4H-SiC [P63mc], Be on C's site, 4H polytype, charge -1, spin 1/2, on the quasi-cubic site of C, about Cs symmetry, nucleus: C with 4 Si at 1.88 to 1.92 Å, 3.08 Å from the atom with the most spin, mean of 2 alike by PBEsol on HSE06 geometries -> isotropic HFCC for ¹³C 20.5 MHz, b(¹³C) (where A∥ = a + 2b) 8.49 MHz, local spin population from Voronoi analysis 0.081 electrons